| crystal | space group | theory | remark | highest Γ-point phonon frequency [cm-1] |
|---|---|---|---|---|
| CsCu | Pm-3m | GGA-PBEsol | without LO-TO splitting | 74 |